{"formula": "gold(110) deposited on indium phosphide (110)", "xc": "r2SCAN+rVV10", "d_min (film–substrate) [angstrom]": 2.34, "interface dipole [eV]": 0.41}
{"formula": "trimolybdenum silicide (111) deposited on scandium oxysulfide (0001)", "xc": "r2SCAN+rVV10", "d_min (film–substrate) [angstrom]": 2.03, "interface dipole [eV]": 0.36}
{"formula": "P6422 TaSi2(0001) on P212121 BaGeO3(001)", "xc": "r2SCAN+rVV10", "d_min (film–substrate) [angstrom]": 1.85, "interface dipole [eV]": 3.01}
{"formula": "I4/mmm In(101) on Cm InGa3N4(010) [wurtzite (11-20)]", "xc": "r2SCAN+rVV10", "d_min (film–substrate) [angstrom]": 2.19, "interface dipole [eV]": -0.37}
{"formula": "iron platinum (100) deposited on tetraindium tritelluride (010)", "xc": "r2SCAN+rVV10", "d_min (film–substrate) [angstrom]": 2.65, "interface dipole [eV]": 0.88}
{"formula": "Fm-3m GeTe(100) on P4/nmm AgLaOS(001)", "xc": "r2SCAN+rVV10", "d_min (film–substrate) [angstrom]": 2.70, "interface dipole [eV]": 0.05}
{"formula": "niobium digermanide (101̄0) deposited on cesium chloride (110)", "xc": "r2SCAN+rVV10", "d_min (film–substrate) [angstrom]": 2.57, "interface dipole [eV]": 1.74}
{"formula": "fcc cobalt(110) deposited on magnesium orthogermanate (110)", "xc": "r2SCAN+rVV10", "d_min (film–substrate) [angstrom]": 1.89, "interface dipole [eV]": -0.61}
{"formula": "hexagonal carbon(0001) deposited on germanium(100)", "xc": "r2SCAN+rVV10", "d_min (film–substrate) [angstrom]": 3.37, "interface dipole [eV]": -0.19}
{"formula": "Ta₄N₅(001) deposited on calcium selenide (100)", "xc": "r2SCAN+rVV10", "d_min (film–substrate) [angstrom]": 2.47, "interface dipole [eV]": 0.27}
{"formula": "Cmcm YGe3(010) on R-3m CaCN2(01-12)", "xc": "r2SCAN+rVV10", "d_min (film–substrate) [angstrom]": 2.05}
{"formula": "zirconium dihydride (101) deposited on iron disulfide (100)", "xc": "r2SCAN+rVV10", "d_min (film–substrate) [angstrom]": 1.73, "interface dipole [eV]": -0.78}
{"formula": "niobium(100) deposited on Si₂CN₄(100)", "xc": "r2SCAN+rVV10", "d_min (film–substrate) [angstrom]": 2.22, "interface dipole [eV]": -1.19}
{"formula": "aluminum(110) deposited on silver pertechnetate (112)", "xc": "r2SCAN+rVV10", "d_min (film–substrate) [angstrom]": 1.74, "interface dipole [eV]": -1.40}
{"formula": "nickel monoboride (111) deposited on gallium phosphide (110)", "xc": "r2SCAN+rVV10", "d_min (film–substrate) [angstrom]": 1.95, "interface dipole [eV]": 0.65}
{"formula": "tantalum triselenide (101̄) deposited on rhombohedral germanium telluride (112̄0)", "xc": "r2SCAN+rVV10", "d_min (film–substrate) [angstrom]": 3.03, "interface dipole [eV]": 0.41}